Simulation summary

amorphous InGaZnO4 of low density (4.75 g/cm³), O atom (neighbours Zn at 1.94 Å (which has 3 O), Zn at 2.06 Å (3 O), In at 2.20 Å (5 O), In at 2.21 Å (5 O); 2.78 Å from the defect) at an O vacancy (charge +2; the missing O was bonded to 1 In and 3 Zn; nearest metals In at 2.0 Å, Zn at 2.0 Å, Zn at 2.3 Å, Zn at 3.1 Å and Zn at 3.2 Å) / HSE06 ΔSCF on r²SCAN geometries (remark: not checked against measurements; a learned potential made the glass; without the cell's charged background, about 0.2 eV higher per unit of positive charge) / O 1s core-level binding energy shift relative to the O average in the defect-free film: 0.50 eV